At the r²SCAN level, a neutral vacant Si site in TiSrSi₂O₇ (space group Cmcm, #63) (Si-rich regime) shows an E_f of 12.5 eV.
According to r2SCAN with HSE06 band edges, a W atom occupying an As lattice site in AuAsO₄ (space group C2/c, #15) has a transition level ε(1+/0) measured from the VBM of 2.35 eV, a transition level ε(1+/0) measured down from the CBM of 1.36 eV, a transition level ε(0/1-) measured from the VBM of 3.20 eV and a transition level ε(0/1-) measured down from the CBM of 0.52 eV.
According to r2SCAN + spin-orbit coupling, FeBiO₄ (space group Cmmm, #65) has a μ_orb of Fe (spins ∥ [1 −0.07 0]) of 0.016 μB and an orbital moment μL of Fe for spins parallel to the c axis of 0.015 μB.
According to r2SCAN+rVV10 and r2SCAN, GeAs₂ (germanium diarsenide) (space group Pbam, #55) has an electron-polaron mass m_pol of 0.18 mₑ.
At the HSE level, the H interstitial in bulk Janus 3R-molybdenum sulfoselenide shows a transition level ε(1+/0) measured from the VBM of 1.03 eV, a transition level ε(1+/0) measured down from the CBM of 0.34 eV, a transition level ε(0/1-) measured from the VBM of 1.33 eV and a transition level ε(0/1-) measured down from the CBM of 0.04 eV.
According to r2SCAN+rVV10 with HSE06 band edges, the Pnnm In₄Se₃ (100)/R3̄m GeSb₂Te₄ (0001) interface (remark: this method missed its lab check) has a hole barrier from In₄Se₃ into GeSb₂Te₄ of 0.11 eV and an electron barrier from GeSb₂Te₄ into In₄Se₃ of 0.60 eV.
At the r²SCAN level, In₃Pt₄Sc (space group I4/mmm, #139) shows a platinum electric field gradient (Vzz) of 0.84 ×10²¹ V/m² and an EFG asymmetry parameter η at the Pt site of 0.37.
According to r2SCAN + spin-orbit coupling, Al₈Fe₄Lu (space group I4/mmm, #139) has a magnetocrystalline anisotropy energy per unit volume of -0.27 MJ/m³ and a MAE of -0.079 meV per magnetic atom.